rev-vdW-DF2//r²SCAN+rVV10 run on fluorine-terminated rutile SnO2(110) at 9.3 F nm⁻², reaction Sn* + 4 F* + 4 CH3SH(g) → Sn vacancy + Sn(SCH3)4(g) + 4 HF(g) at a top Sn atom (originally bonded to 5 O and 1 F), 1.29 nm² cell (remark: r2SCAN+rVV10 missed its lab check on which materials etch; sensitive to the slab's thickness) finished: ΔE_rxn per atom removed (overall reaction) = 3.96 eV
LAK on r²SCAN geometries run on amorphous InGaO_x (In/Ga = 1/2), O atom (bonded to 4 In at 2.10 to 2.50 Å), defect-free, quenched sample 6 (remark: such values missed their lab check; a learned potential made the glass) finished: ¹⁷O C_Q = 2.80 MHz
r2SCAN run on amorphous In-Ga-Zn oxide (In:Ga:Zn = 1:4:1), Ga atom (bonded to 4 O; 3.48 Å from the defect) (the higher in shift of 2 such) at an O vacancy (charge +2; the missing O was bonded to 3 Ga; nearest metals Ga at 2.4 Å, Ga at 2.7 Å, Ga at 2.9 Å, Ga at 3.3 Å and Ga at 3.5 Å) (remark: not checked against measurements; a learned potential made the glass; without the cell's charged background, about 0.2 eV higher per unit of positive charge; with the core hole its sign may differ) finished: Ga 1s XPS binding energy shift (initial-state approximation) referenced to the mean of all Ga sites in the defect-free film = 0.60 eV, ΔE_B(Ga 1s, initial state) with respect to the same site in the defect-free cell = 0.16 eV
r2SCAN run on amorphous phase of In-Ga-Zn-O with 3:1:2 cation stoichiometry, Ga atom (bonded to 4 O; 3.06 Å from the defect) at interstitial H (charge +1; as a hydroxyl; nearest metals Zn at 2.3 Å, Zn at 2.5 Å, Zn at 2.8 Å, Ga at 3.1 Å and Zn at 3.1 Å) (remark: such values missed their lab check; a learned potential made the glass) finished: gallium-71 quadrupolar coupling C_Q = 17.5 MHz, quadrupolar asymmetry = 0.61
HSE06 on r²SCAN geometries run on amorphous InZnO_x (In/Zn = 5/1), O atom (bonded to 4 In; 3.54 Å from the defect) at an O vacancy (charge +2; the missing O was bonded to 4 In; nearest metals In at 2.3 Å, In at 2.7 Å, In at 2.7 Å, In at 2.9 Å and In at 3.5 Å) (remark: such values missed their lab check; a learned potential made the glass; includes a lasting rearrangement of the glass) finished: ¹⁷O C_Q = -1.61 MHz
r²SCAN on r²SCAN+rVV10 geometries run on hydroxylated monoclinic ZrO2(-111) surface (4.5 bridging OH/nm²), C atom (bonded to H, N and 2 C; C-N 1.48 Å, C-C 1.53 to 1.54 Å) of intact adsorbed SiH3(NiPr2), coverage 0.75 per nm² (remark: a bond of the surface opens) finished: Bader atomic charge q(C) in the electronic ground state = 0.41 e, Bader charge on C in the core-hole state, including the charge of the hole = -0.70 e, Bader electrons gained by the adsorbate upon core-hole creation (overestimates the charge transfer) = 0.15
DD-PBE0 on HSE06 geometries run on beta-Ga2O3 (space group C2/m), Sr on Ga's site, charge 0, spin 1/2, on the Ga site with 6 O at a mean 2.00 Å, about C1 symmetry, nucleus: Ga with 6 O at 1.93 to 2.09 Å, 2.09 Å from the atom with the most spin (remark: a lower, rearranged state exists) finished: Voronoi spin population of the atom = -0.003 electrons
r²SCAN with semicore states run on amorphous GaZnO_x (Ga/Zn = 2/1), O atom (bonded to 2 Ga and 1 Zn at 1.82 to 1.90 Å), defect-free, quenched sample 8 (remark: such values missed their lab check; a learned potential made the glass) finished: ¹⁷O C_Q = 5.53 MHz
r²SCAN on HSE06 geometries run on aluminum nitride AlN, H interstitial neighboring a substitutional Ti impurity at the Al site, charge -2, spin 1, about Cs symmetry, nucleus: H with 1 Ti at 1.76 Å and 2 Al at 1.78 Å, part of the defect, 1.76 Å from the atom with the most spin finished: ¹H isotropic hyperfine coupling constant = -17.8 MHz, electron–nuclear dipolar coupling A_dip of ¹H (A∥ = A_iso + 2A_dip) = 8.87 MHz, Voronoi spin population of the atom = 0.101 electrons
HSE06 on r²SCAN geometries run on cubic BAs (space group F-43m, no. 216), B-site Si at the 30° As-core Shockley partial, Burgers vector 1/6⟨112⟩, line along ⟨110⟩, glide plane (111), core structure: glide set, with its core atoms paired along the line, one defect per 13.5 Å of line (remark: not checked against measurements) finished: thermodynamically stable defect charge state at the core, midgap Fermi level = -1 e, stable q (bulk site, E_F − E_V = E_g/2) = 1 e
binary-encounter-Bethe (BEB) theory on Hartree-Fock orbitals with an ωB97M-V threshold run on gaseous GeCl2(OiPr), name: dichloro(isopropoxo)germanium (remark: this method missed its lab check) finished: maximum total electron-impact ionization cross section = 17.7 Å²
harmonic transition-state theory on rev-vdW-DF2 run on the reaction SiH3Cl* → SiH2Cl* + H* on Si-terminated tetragonal WSi2(112) precovered with 4.0 N(CH3)2 per nm², 1.24 nm² cell (remark: this method missed its lab check on clean surfaces' barriers) finished: log10 k_fwd (s⁻¹) at 200 °C = 4.6, log10 k_fwd (s⁻¹) at 300 °C = 5.8, log10 k_fwd (s⁻¹) at 400 °C = 6.7, log10 k_b (s⁻¹ per site, unit coverages) at 300 °C = 1.7, log₁₀ of the reaction probability per gas-surface collision at 300 °C, without blocking by the layer = -7.0
HSE06 on r²SCAN geometries run on Se-site-doped ZnSe (F-43m) with 6.9×10²⁰ N atoms per cm³ (3.12% of that sublattice), periodic array of neutral dopants, at the undoped r2SCAN lattice, no spin-orbit coupling (remark: not checked against measurements) finished: Fermi level position below the valence band maximum = 0.139 eV, CBM position above E_F = 2.366 eV
r²SCAN+rVV10 run on clean Ir(111), O atom (bonded to C and Ir, and to Ir of the surface; one of 3 alike) of intact adsorbed Ir(acac)3, coverage 0.63 per nm² finished: bonded O–C distance = 1.43 angstrom, bonded O–Ir distance = 2.05 angstrom, length of the O-Ir bond to the substrate = 2.07 angstrom, vertical position with respect to the top non-H surface atom prior to adsorption = 2.0 angstrom
r²SCAN+rVV10 run on a bilayer of GaSe-type Ga2SSe (S-Ga-Ga-Se from the bottom) on GaS with its upper layer shifted 5/6 of the cell's long diagonal from AbbA AccA stacking, sites lettered from the bottom, anions in capitals, strained to a common lattice, AbbA BaaB is at 1/3 (remark: not checked against measurements) finished: energy relative to AbbA BaaB stacking = 42.71 meV per unit cell, interlayer distance between facing atomic planes = 3.548 angstrom, electrostatic potential of the top vacuum region relative to the bottom one = 214.6 mV
r2SCAN run on amorphous Ga-Zn oxide (Ga:Zn = 1:1), O atom (bonded to 3 Ga and 1 Zn; to 3 Ga without the defect; 2.64 Å from the defect) at an O vacancy holding two H (charge +2; as one H on metal and a hydroxyl; the missing O was bonded to 2 Ga and 1 Zn; nearest metals Zn at 1.7 Å, Ga at 1.8 Å, Ga at 3.0 Å, Ga at 3.1 Å and Ga at 3.6 Å) (remark: not checked against measurements; a learned potential made the glass; includes a lasting rearrangement of the glass; without the cell's charged background, about 0.2 eV higher per unit of positive charge; with the core hole its sign may differ) finished: O 1s XPS binding energy shift (initial-state approximation) referenced to the mean of all O sites in the defect-free film = 1.51 eV, ΔE_B(O 1s, initial state) with respect to the same site in the defect-free cell = 0.77 eV
HSE06 ΔSCF on r²SCAN+rVV10 geometries run on hydroxylated α-Al2O3 (0001) facet with bridge-bonded OH at a surface concentration of 15.3/nm², N atom (in a molecule with no bond to the surface; bonded to H, C and Si; accepting an H bond from O) of intact adsorbed SiH2(NHtBu)2, coverage 0.73 per nm² (remark: not checked against measurements) finished: core-level N 1s binding-energy shift (relative to N bonded to H, C and Si in gaseous SiH2(NHtBu)2) = -0.66 eV
r2SCAN run on amorphous In-Zn oxide (In:Zn = 2:1), In atom (bonded to 6 O; 2.95 Å from the defect) at an O vacancy holding one H (charge +1; as H on metal; the missing O was bonded to 4 In; nearest metals In at 1.9 Å, In at 2.1 Å, In at 2.4 Å, In at 2.6 Å and In at 3.3 Å) (remark: not checked against measurements; a learned potential made the glass; without the cell's charged background, about 0.2 eV higher per unit of positive charge; with the core hole its sign may differ) finished: In 1s XPS binding energy shift (initial-state approximation) referenced to the mean of all In sites in the defect-free film = 0.26 eV, ΔE_B(In 1s, initial state) with respect to the same site in the defect-free cell = 0.04 eV
r²SCAN molecular dynamics run on clean Ru(0001), one impact of a neutral 25 eV Ar atom, incident along the normal, on a line that passes 0.77 Å from Ru at the top and 1.30 Å from Ru 2.0 Å below the top, slab at 0 K, depths below the host's highest atom, negative above it (remark: one trajectory, not a mean) finished: change in potential energy ΔU at t = 1.2 fs = -0.03 eV, change in potential energy ΔU at t = 7.1 fs = -0.02 eV, change in potential energy ΔU at t = 13 fs = 0.16 eV, change in potential energy ΔU at t = 19 fs = 1.33 eV, change in potential energy ΔU at t = 25.5 fs = 10.04 eV, change in potential energy ΔU at t = 28.6 fs = 15.62 eV
transition-state theory on RPBE with rev-vdW-DF2's prefactor run on isolated S adatom on the clean (001) surface of tetragonal β-Mo2N-type W2N (remark: the same calculation in r2SCAN+rVV10 missed its lab check on barriers; the surface is metastable, as it has a lower form) finished: adatom hop rate per path along the easy diffusion direction at 25 °C = 1.5e-07 s⁻¹, adatom hop rate per path along the easy diffusion direction at 100 °C = 0.0012 s⁻¹, adatom hop rate per path along the easy diffusion direction at 250 °C = 31 s⁻¹, adatom hop rate per path along the easy diffusion direction at 400 °C = 8900 s⁻¹
PW6B95-D3(BJ)//ωB97X-D3(BJ) run on gas-phase protolysis SiH(N(CH3)2)3 + PH3 → CH3N(CH3)Si(N(CH3)2)(PH2)N(CH3)CH3 + H2 (remark: the same calculation in ωB97M-V missed its lab check on activation energies) finished: activation enthalpy at 298 K relative to the separated reactants on the singlet surface = 231.6 kJ/mol
vdW-DF2 run on dimethylaminosilane (DMAS) adsorbed on a bare Cu(110) slab, coverage 0.93 per nm², intact (remark: the same calculation in r2SCAN+rVV10 missed its lab check; at best metastable, as a reacted form is lower in r2SCAN+rVV10) finished: binding energy to the surface (negative if bound) = -0.70 eV
r²SCAN+rVV10//rev-vdW-DF2 run on *NH3 → *NH2 + *H on Mo(321) predosed with chlorine to 7.2 atoms nm⁻², 1.11 nm² cell (remark: not checked against measurements) finished: ΔE of reaction with adsorbates at infinite separation = -0.83 eV
transition-state theory on PBEsol with r²SCAN+rVV10's prefactor run on isolated Mo atom adsorbed at the B-type ledge of Ag(111) (triangular microfacet geometry) (remark: the same calculation in r2SCAN+rVV10 missed its lab check on barriers; the adatom is metastable, as it's lower once it enters or rearranges the surface) finished: hop frequency per pathway along the bottom of the step at 25 °C = 6.2e+06 s⁻¹, hop frequency per pathway along the bottom of the step at 100 °C = 7.6e+07 s⁻¹, hop frequency per pathway along the bottom of the step at 250 °C = 1.3e+09 s⁻¹, hop frequency per pathway along the bottom of the step at 400 °C = 6.4e+09 s⁻¹